DFT results

r²SCAN ΔSCF run on monoclinic gallium(III) oxide, beryllium replacing gallium neighboring aluminum replacing gallium, charge -1, on the Ga site with 6 O at 1.94 to 2.07 Å and the Ga site with 4 O at 1.84 to 1.87 Å, atom: Be with 4 O at 1.64 to 1.84 Å, part of the defect (remark: such values missed their lab check, which had only other elements; functionals differ on Be's initial-state shifts) finished: initial-state component of the Be 1s XPS chemical shift, referenced to beryllium substituting for gallium in the -1 charge state = 0.02 eV, final-state contribution to the Be 1s core-level shift relative to Be on the Ga site in charge state -1 = 0.01 eV
r²SCAN ΔSCF run on cubic diamond (carbon), substitutional beryllium atom neighboring a substitutional aluminum atom, charge -1, atom: Be with 6 C at 1.62 to 1.93 Å and 1 Al at 1.96 Å, part of the defect (remark: such values missed their lab check, which had only other elements; one k-point can split like atoms by about 0.3 eV; functionals differ on Be's initial-state shifts) finished: initial-state component of the Be 1s XPS chemical shift, referenced to beryllium substituting for carbon in the -2 charge state = 5.47 eV, final-state contribution to the Be 1s core-level shift relative to Be on the C site in charge state -2 = 0.08 eV
r²SCAN ΔSCF run on gallium(III) arsenide, beryllium replacing gallium neighboring an arsenic-on-gallium antisite, charge -1, atom: Be with 4 As at 2.29 Å, part of the defect (remark: such values missed their lab check, which had only other elements; one k-point can split like atoms by about 0.3 eV; functionals differ on Be's initial-state shifts) finished: initial-state component of the Be 1s XPS chemical shift, referenced to beryllium substituting for gallium in the -1 charge state = 0.04 eV
r²SCAN ΔSCF run on zinc-blende AlAs (F-43m), Be on Al's site next to O on As's site, charge 0, atom: Be with 3 As at 2.21 Å, part of the defect (remark: such values missed their lab check, which had only other elements; one k-point can split like atoms by about 0.3 eV; functionals differ on Be's initial-state shifts) finished: initial-state component of the Be 1s XPS chemical shift, referenced to beryllium substituting for aluminum in the -1 charge state = 0.57 eV, final-state contribution to the Be 1s core-level shift relative to Be on the Al site in charge state -1 = 0.22 eV